{"formula": "In₂GaAl₄P₇", "sg": "Imm2", "case": "neutral aluminum antisite on the indium site (Al_In), 28-atom cell, from the pure elements", "xc": "HSE06", "remark": "doubtful: it includes the strain energy of another functional's geometry", "formation enthalpy [eV]": -0.8}
{"formula": "Ag₂GaAl₆", "sg": "C2/m", "case": "neutral interstitial carbon atom (Cᵢ), 27-atom cell, from the pure elements", "xc": "r²SCAN+SOC", "remark": "doubtful: it includes the strain energy of another functional's geometry", "formation enthalpy [eV]": 1.2}
{"formula": "BiGaO₃", "sg": "Pnma", "case": "neutral gallium antisite on the bismuth site (Ga_Bi), 40-atom cell, from the pure elements", "xc": "r²SCAN+SOC", "formation enthalpy [eV]": -1.2}
{"formula": "La8Ge3AsTe4", "sg": "R-3m", "case": "neutral Ge vacancy, 32-atom cell, from the pure elements", "xc": "PET-OMat-S (machine-learned potential)", "formation enthalpy [eV]": 2.4}
{"formula": "Au₇GaSn₂Sb₂", "sg": "I4/mmm", "case": "neutral gallium antisite on the antimony site (Ga_Sb), 24-atom cell, from the pure elements", "xc": "SevenNet-0 (machine-learned potential)", "formation enthalpy [eV]": -0.3}
{"formula": "Pt₅AgSi", "sg": "P4/mmm", "case": "neutral platinum vacancy (V_Pt) (11-fold site), 28-atom cell, from the pure elements", "xc": "PET-OMAD-S (machine-learned potential)", "formation enthalpy [eV]": 1.5}
{"formula": "Ba₂LaTi₂O₇", "sg": "I4/mmm", "case": "neutral barium vacancy (V_Ba), 24-atom cell, from the pure elements", "xc": "r2SCAN", "remark": "doubtful: it includes the strain energy of another functional's geometry", "formation enthalpy [eV]": 2.0}
{"formula": "Y₂Co₄Si₃P", "sg": "P4mm", "case": "neutral yttrium vacancy (V_Y) (next to 8 Co, 4 P and 4 Si), 40-atom cell, from the pure elements", "xc": "MACE-MPA-0 (machine-learned potential)", "formation enthalpy [eV]": 4.2}
{"formula": "Li₂YScSe₄", "sg": "P2/m", "case": "neutral lithium vacancy (V_Li) (site 1 of 2), 32-atom cell, from the pure elements", "xc": "PBEsol", "formation enthalpy [eV]": 2.8}
{"formula": "Y₂IrPdC", "sg": "P4/mmm", "case": "neutral iridium vacancy (V_Ir), 40-atom cell, from the pure elements", "xc": "OFR2", "remark": "doubtful: it includes the strain energy of another functional's geometry", "formation enthalpy [eV]": 3.5}
{"formula": "CsRbHgF₆", "sg": "P3m1", "case": "neutral interstitial oxygen atom (Oᵢ), 27-atom cell, from the pure elements", "xc": "PBEsol", "formation enthalpy [eV]": 1.5}
{"formula": "Na₂CdGeSe₄", "sg": "I4̄", "case": "neutral sodium vacancy (V_Na) (site 1 of 2), 32-atom cell, from the pure elements", "xc": "HSE06", "remark": "doubtful: it includes the strain energy of another functional's geometry", "formation enthalpy [eV]": 3.3}
{"formula": "Hf₃ZrS₆Se₂", "sg": "Pm", "case": "neutral hafnium vacancy (V_Hf) (site 3 of 3), 24-atom cell, from the pure elements", "xc": "HSE06+D3(BJ)", "remark": "doubtful: it includes the strain energy of another functional's geometry", "formation enthalpy [eV]": 7.5}
{"formula": "MgPd₃O₆", "sg": "Cmmm", "case": "neutral magnesium vacancy (V_Mg), 40-atom cell, from the pure elements", "xc": "r²SCAN+rVV10", "formation enthalpy [eV]": 8.5}
{"formula": "double perovskite NaLa₂IrO₆", "case": "neutral oxygen vacancy (V_O) (site 3 of 3), 40-atom cell, from the pure elements", "xc": "PBEsol", "formation enthalpy [eV]": 3.7}
{"formula": "Ta2Ni9Al", "sg": "P4/mmm", "case": "neutral Ta vacancy, 48-atom cell, from the pure elements", "xc": "MACE-MPA-0 (machine-learned potential)", "formation enthalpy [eV]": 2.1}
{"formula": "Nb₃AlC", "sg": "Cmcm", "case": "neutral aluminum antisite on the niobium site (Al_Nb) (15-fold site), 30-atom cell, from the pure elements", "xc": "PBEsol", "formation enthalpy [eV]": 1.4}
{"formula": "Ca₂GeP₂", "sg": "Cmc2₁", "case": "neutral interstitial lithium atom (Liᵢ), 30-atom cell, from the pure elements", "xc": "r2SCAN", "formation enthalpy [eV]": 0.3}
{"formula": "Ca₅TaN₄F₂", "sg": "Amm2", "case": "neutral nitrogen self-interstitial (Nᵢ), 36-atom cell, from the pure elements", "xc": "HSE06", "remark": "doubtful: it includes the strain energy of another functional's geometry", "formation enthalpy [eV]": -2.9}
{"formula": "Y₁₀Ga₃Bi₃", "sg": "P6̄2m", "case": "neutral interstitial argon atom (Arᵢ), 32-atom cell, from the pure elements", "xc": "r²SCAN+SOC", "remark": "doubtful: it includes the strain energy of another functional's geometry", "formation enthalpy [eV]": 2.6}
{"formula": "Nb₃WVC₅", "sg": "R3m", "case": "neutral niobium vacancy (Vac_Nb) (site 2 of 3), 40-atom cell, from the pure elements", "xc": "PBEsol", "remark": "doubtful", "formation enthalpy [eV]": 4.8}
{"formula": "Au₂Cu₂SnSb", "sg": "I4mm", "case": "neutral tin antisite on the antimony site (Sn_Sb), 30-atom cell, from the pure elements", "xc": "r²SCAN+SOC", "remark": "doubtful: it includes the strain energy of another functional's geometry", "formation enthalpy [eV]": -0.2}
{"formula": "HfTi2NbN4", "sg": "P4mm", "case": "neutral Ti vacancy (site 1 of 2), 32-atom cell, from the pure elements", "xc": "optPBE-vdW", "remark": "doubtful: it includes the strain energy of another functional's geometry", "formation enthalpy [eV]": 2.5}
{"formula": "Mg₄Ag₂Cu", "sg": "R3̄m", "case": "neutral silver vacancy (V_Ag), 28-atom cell, from the pure elements", "xc": "r²SCAN-L", "remark": "doubtful: it includes the strain energy of another functional's geometry", "formation enthalpy [eV]": 0.8}
{"formula": "Cd₅ZnS₂Te₄", "sg": "P3m1", "case": "neutral tellurium vacancy (V_Te) (site 3 of 4), 48-atom cell, from the pure elements", "xc": "r2SCAN", "formation enthalpy [eV]": 2.7}
{"formula": "ordered Sn₀.₂₅Ge₀.₆₂₅Si₀.₁₂₅", "sg": "Pmm2", "case": "neutral silicon antisite on the germanium site (Si_Ge) (site 3 of 5), 32-atom cell, from the pure elements", "xc": "r2SCAN", "formation enthalpy [eV]": 0.1}
{"formula": "BaRuIrGe2", "sg": "I-4m2", "case": "neutral Ru vacancy, 25-atom cell, from the pure elements", "xc": "PBEsol", "formation enthalpy [eV]": 0.9}
{"formula": "SrSnS2", "sg": "Pmn21", "case": "neutral Sn vacancy, 32-atom cell, from the pure elements", "xc": "HSE06", "formation enthalpy [eV]": 0.5}
{"formula": "BaZnCr₂O₈", "sg": "R3̄", "case": "neutral barium antisite on the zinc site (Ba_Zn), 48-atom cell, from the pure elements", "xc": "PBEsol", "formation enthalpy [eV]": -2.8}
{"formula": "CuIn₅Se₈", "sg": "C2", "case": "neutral interstitial lithium atom (Liᵢ), 28-atom cell, from the pure elements", "xc": "HSE06", "remark": "doubtful: it includes the strain energy of another functional's geometry", "formation enthalpy [eV]": 0.0}
{"formula": "Ca4Mg3H14", "sg": "P31m", "case": "neutral Ca vacancy (site 2 of 2), 63-atom cell, from the pure elements", "xc": "HSE06", "remark": "doubtful: it includes the strain energy of another functional's geometry", "formation enthalpy [eV]": 7.8}
{"formula": "RuIr₇", "sg": "Fm3̄m", "case": "neutral ruthenium antisite on the iridium site (Ru_Ir) (next to 12 Ir), 32-atom cell, Ir-rich", "xc": "LAK", "remark": "doubtful: it includes the strain energy of another functional's geometry", "formation enthalpy [eV]": -0.2}